Calculated properties

At the optB86b-vdW level, bcc Co shows a net moment of 1.68 μB per atom. Measurements on Co (Im-3m) find a saturation moment per atom of 1.41 μB (bcc).

At the r2SCAN level, monoclinic F7 O2 Rb3 V2 [C2/c, monoclinic] shows a net moment of 0.14 μB per atom.

At the mBJ level, CuCrO2 [C2/m] (+1% biaxial strain in the (001) plane) shows a net moment of 0.00 μB per atom.

According to PBE+U, trigonal Co1 F6 Li1 V1 [P321, trigonal] has a net moment of 0.11 μB per atom.